Simulation summary

Task: estimate the r²SCAN result for C at the Σ9 (111)/(-1-15)[1-10] asymmetric tilt grain boundary in fcc Cu (boundary loaded with 1.0 solute atoms per nm²) (remark: this method missed its lab check; a lower structure may exist).
Answer: segregation energy from its most stable site in bulk Cu (negative if bound) (most stable site) -0.67 eV